First-principles data

InCu$_{4}$Ca [F$\bar{4}$3m] (+2% equibiaxial strain in (110)) was studied in r2SCAN, where its average DOS within approximately ±0.2 eV of the Fermi level equals 0.441 states/eV per atom, its energy difference ΔE with respect to the unstrained lattice equals 5.917 meV per atom and its direction-averaged in-plane stress σ$_{ip}$ (positive for tension) equals 3.121 GPa.
NaYZn2Ga2 [P-3m1] was studied in MS1, where its average DOS within approximately ±0.2 eV of the Fermi level equals 0.283 states/eV per atom.
Ni$_{6}$FeCo$_{2}$ [C2/m] was studied in r²SCAN+rVV10, where its average DOS within approximately ±0.2 eV of the Fermi level equals 0.848 states/eV per atom, its electron spin polarization in an energy window around E$_{F}$ equals -68.97 % and its maximum atom-resolved spin moment equals 3.032 Bohr magnetons.
Zn$_{6}$CAs$_{2}$ [P$\bar{3}$1m] (pressurized to 10 GPa) was studied in HSE06, where its average DOS within approximately ±0.2 eV of the Fermi level equals 0.144 states/eV per atom.
Within r2SCAN, NpH2 [Fm-3m] (+1.6% biaxial strain in the (001) plane) (remark: not the ground state) is found to have an average DOS within approximately ±0.2 eV of the Fermi level of 0.892 states/eV per atom, a ⟨v$_{F}$⟩ of 1.743 10⁵ m/s, an electron spin polarization in an energy window around E$_{F}$ of 64.79 % and a maximum atom-resolved spin moment of 3.570 Bohr magnetons.
Within r2SCAN, SnNiAuAg [P3m1] is found to have an average DOS within approximately ±0.2 eV of the Fermi level of 0.361 states/eV per atom and a ⟨v$_{F}$⟩ of 6.283 10⁵ m/s.
In$_{3}$PtAg [P2/m] was studied in r2SCAN, where its average DOS within approximately ±0.2 eV of the Fermi level equals 0.245 states/eV per atom.
Mo4WAl [C2/m] (+2% biaxial strain in the (001) plane, other dimensions held) was studied in r2SCAN, where its average DOS within approximately ±0.2 eV of the Fermi level equals 0.540 states/eV per atom and its direction-averaged in-plane stress σ$_{ip}$ (positive for tension) equals 10.46 GPa.
Within revTPSS, NbTiSc$_{2}$Ge$_{2}$ [P$\bar{4}$m2] is found to have an average DOS within approximately ±0.2 eV of the Fermi level of 0.823 states/eV per atom.
CuLa [P6$_{3}$/mmc] was studied in HSE06, where its average DOS within approximately ±0.2 eV of the Fermi level equals 1.080 states/eV per atom.
Within PBEsol, Ru$_{2}$RhSc$_{3}$Ge$_{3}$ [Amm2] is found to have an average DOS within approximately ±0.2 eV of the Fermi level of 0.433 states/eV per atom.
Within LDA, MnCrVGe [F$\bar{4}$3m] is found to have an average DOS within approximately ±0.2 eV of the Fermi level of 1.045 states/eV per atom, a ⟨v$_{F}$⟩ of 2.295 10⁵ m/s, an electron spin polarization in an energy window around E$_{F}$ of -4.56 % and a maximum atom-resolved spin moment of 0.406 Bohr magnetons.
Within HSE06, AlHg$_{7}$ [Fm$\bar{3}$m] is found to have an average DOS within approximately ±0.2 eV of the Fermi level of 0.291 states/eV per atom, an elastic stiffness coefficient c$_{11}$ of 10.41 GPa, an elastic stiffness coefficient c$_{12}$ of 23.85 GPa and an elastic stiffness coefficient c$_{44}$ of 2.60 GPa.
Within r2SCAN, LaCdSrBaTe$_{4}$ [P2/m] is found to have an average DOS within approximately ±0.2 eV of the Fermi level of 0.554 states/eV per atom, a Hill-averaged shear modulus G$_{H}$ of 17.55 GPa, a Young's modulus E in the Hill approximation of 44.95 GPa, a ν (Hill average) of 0.281, a longitudinal sound velocity v$_{l}$ (polycrystalline) of 3.200 km/s and a transverse elastic wave velocity in the polycrystal of 1.766 km/s.
TiSn$_{2}$S$_{3}$Te$_{3}$ [P3m1] (keeping the Sn$_{2}$ZrS$_{3}$Te$_{3}$ lattice) was studied in SCAN (remark: doubtful: the average over energy may be far from the value at the Fermi level itself, and can even change the other way), where its average DOS within approximately ±0.2 eV of the Fermi level equals 0.270 states/eV per atom.
Cu$_{4}$Au$_{4}$Ge [I4/mmm] was studied in r²SCAN+SOC, where its average DOS within approximately ±0.2 eV of the Fermi level equals 0.296 states/eV per atom.
Within BEEF-vdW, InAg$_{2}$CuBa [I4mm] (-1.5% uniaxial deformation along [001]) is found to have an average DOS within approximately ±0.2 eV of the Fermi level of 0.451 states/eV per atom.
MoHf$_{2}$Se$_{3}$Te$_{3}$ [P3m1] was studied in r²SCAN+rVV10, where its average DOS within approximately ±0.2 eV of the Fermi level equals 0.287 states/eV per atom.
Within optB88-vdW, VCr2Mn3 [P4/mmm] (+1.12% shear strain between [001] and [110]) is found to have an average DOS within approximately ±0.2 eV of the Fermi level of 1.356 states/eV per atom.
Within PBEsol, WNb2Ge2Si4 [C2/m] is found to have an average DOS within approximately ±0.2 eV of the Fermi level of 0.271 states/eV per atom.
Within LDA, Pt$_{3}$Sc$_{2}$Mg$_{2}$ [R$\bar{3}$m] is found to have an average DOS within approximately ±0.2 eV of the Fermi level of 0.542 states/eV per atom.
Ti$_{4}$Mg$_{2}$CN [P$\bar{3}$m1] (keeping the Mg$_{2}$Zr$_{4}$CN lattice) was studied in r²SCAN-L, where its average DOS within approximately ±0.2 eV of the Fermi level equals 0.895 states/eV per atom.
Pb$_{2}$RhHf$_{6}$ [P$\bar{6}$2m] (uniaxial [0001] strain of +2%, laterally clamped) was studied in r²SCAN-L, where its average DOS within approximately ±0.2 eV of the Fermi level equals 0.808 states/eV per atom.
Within r²SCAN+rVV10, Co$_{3}$Ru$_{6}$Mo [P3m1] is found to have an average DOS within approximately ±0.2 eV of the Fermi level of 0.874 states/eV per atom, an electron spin polarization in an energy window around E$_{F}$ of -21.67 % and a maximum atom-resolved spin moment of 1.940 Bohr magnetons.